First-principles data

We ran DFT-r2SCAN on Ti<sub>5</sub>Al<sub>2</sub>N<sub>3</sub> (R-3m, rhombohedral) and found that its formation energy per atom is -1.42 eV atom⁻¹.

When orthorhombic yttrium fluoride (010) with an orthorhombic zirconium monosilicide (111) overlayer is calculated with r2SCAN+rVV10, the smallest cross-interface atomic separation is 2.20 Å and the interface dipole potential step ΔV is 0.546 eV.

We ran r2SCAN+rVV10 with HSE06 band edges on the cubic aluminum arsenide (110)/cubic magnesium ditelluride (110) interface and found that its valence band lineup (AlAs measured from MgTe<sub>2</sub>) is -0.209 eV and its conduction band lineup (AlAs measured from MgTe<sub>2</sub>) is 0.0285 eV.

We ran r2SCAN+rVV10 with HSE06 band edges on cubic yttrium nitride (100) with a tetragonal TiGa<sub>3</sub>(001) overlayer (remark: this method failed a lab check: a barrier's change between two metals on one substrate) and found that its n-SBH is -0.316 eV and its p-SBH is 1.38 eV.

When the cubic Cu<sub>3</sub>VS<sub>4</sub>(110)/tetragonal copper gallium sulfide (110) interface is calculated with r2SCAN+rVV10 with HSE06 band edges, the valence band lineup (Cu<sub>3</sub>VS<sub>4</sub> measured from CuGaS<sub>2</sub>) is 0.318 eV and the conduction band lineup (Cu<sub>3</sub>VS<sub>4</sub> measured from CuGaS<sub>2</sub>) is 0.136 eV.

We ran r2SCAN+rVV10 with HSE06 band edges on the cubic sodium oxide (111)/cubic boron arsenide (111)A interface, coincidence cell 3 and found that its valence band lineup (Na<sub>2</sub>O measured from BAs) is -0.685 eV and its conduction band lineup (Na<sub>2</sub>O measured from BAs) is 1.15 eV.

We ran a dielectric-dependent hybrid with spin–orbit coupling on K0.5Ag0.5TaO3/LaScO3 on PbSnO3(001) and found that its valence band lineup (K<sub>0.5</sub>Ag<sub>0.5</sub>TaO<sub>3</sub> measured from LaScO<sub>3</sub>) is 0.311 eV, its calculated E<sub>g</sub>(K<sub>0.5</sub>Ag<sub>0.5</sub>TaO<sub>3</sub>) is 3.51 eV and its calculated E<sub>g</sub>(LaScO<sub>3</sub>) is 6.15 eV.

When rhombohedral Bi<sub>2</sub>Te<sub>2</sub>Se(0001) with a tetragonal copper dialuminide (110) overlayer is calculated with r2SCAN+rVV10 (remark: this method failed a lab check: work of separation), the work of separation is 0.480 J/m2.

When cubic zirconia(111) with a tetragonal niobium arsenide (101) overlayer is calculated with r2SCAN+rVV10 with HSE06 band edges (remark: this method failed a lab check: a barrier's change between two metals on one substrate), the n-SBH is 1.21 eV and the p-SBH is 3.79 eV.

When tetragonal boron arsenate (100) with a cubic hafnium carbide (100) overlayer, coincidence cell 2 is calculated with r2SCAN+rVV10, the smallest cross-interface atomic separation is 2.33 Å and the interface dipole potential step ΔV is -0.547 eV.

We ran r2SCAN+rVV10 on Cmc21 Sr2Nb2O7(010) on F-43m TiCoSb(110) and found that its work of separation is 1.20 J/m2, its smallest cross-interface atomic separation is 1.93 Å and its interface dipole potential step ΔV is -0.665 eV.

When cubic gallium arsenide (111)B with an orthorhombic zirconium pentatelluride (010) overlayer is calculated with r2SCAN+rVV10, the smallest cross-interface atomic separation is 2.66 Å and the interface dipole potential step ΔV is -0.156 eV.

When Fm-3m CaS(100) on Cmc21 Cs2Se3(010) is calculated with r2SCAN+rVV10, the work of separation is 0.352 J/m2, the smallest cross-interface atomic separation is 3.25 Å and the interface dipole potential step ΔV is 1.30 eV.

When an amorphous B<sub>0.9</sub>La<sub>0.1</sub>O<sub>1.5</sub>/gallium nitride gate stack is calculated with dielectric-dependent PBE0 (remark: a learned potential made the glass), the calculated forbidden gap width of the dielectric is 8.71 eV.

We ran a dielectric-dependent hybrid with spin–orbit coupling on the interface of β-Al<sub>1.5</sub>In<sub>0.25</sub>Ga<sub>0.25</sub>O<sub>3</sub> with β-(Al<sub>0.75</sub>Ga<sub>0.25</sub>)<sub>2</sub>O<sub>3</sub>, (−201) orientation, at the in-plane lattice constant of β-Al<sub>0.75</sub>Ga<sub>1.25</sub>O<sub>3</sub> and found that its conduction band lineup (β-(Al0.75Ga0.25)2O3 measured from β-Al1.5In0.25Ga0.25O3) is 0.227 eV, its calculated E<sub>g</sub>(β-Al<sub>1.5</sub>In<sub>0.25</sub>Ga<sub>0.25</sub>O<sub>3</sub>) is 6.37 eV and its calculated E<sub>g</sub>(β-(Al0.75Ga0.25)2O3) is 6.86 eV.

When I4/mmm Na2HgO2(001) on R3m BaTiO3(11-20) is calculated with r2SCAN+rVV10 with HSE06 band edges, the valence band lineup (Na<sub>2</sub>HgO<sub>2</sub> measured from BaTiO<sub>3</sub>) is 1.21 eV and the conduction band lineup (Na<sub>2</sub>HgO<sub>2</sub> measured from BaTiO<sub>3</sub>) is 0.338 eV.